Calculated properties

| compound | symmetry | case | method | remark | result |
|---|---|---|---|---|---|
| amorphous InGaZnO4 of low density (5.24 g/cm³) | - | Ga atom (neighbours O at 1.81, 1.84, 1.85 and 1.88 Å; nearest metal Ga at 3.04 Å; 4.34 Å from the defect) at an O vacancy (charge +1; the missing O was bonded to 2 Ga and 1 Zn; nearest metals Ga at 1.7 Å, Ga at 1.8 Å, Zn at 3.3 Å, Ga at 3.9 Å and In at 3.9 Å) | HSE06 on r²SCAN geometries | a learned potential made the glass; this form is never the stable one in HSE06 | s-orbital spin population in the atom's PAW sphere 0.005 electrons; p-electron spin moment of the atom within its PAW sphere 0.004 electrons; d component of the site-projected spin magnetisation (PAW sphere) 0.001 electrons |
| indium monoarsenide | F-43m | (111) coherent twin boundary, rotational twin, free-hole concentration 2×10²⁰ cm⁻³ | LDA on r²SCAN geometries | not checked against measurements | fault energy per unit area 17.2 mJ/m² |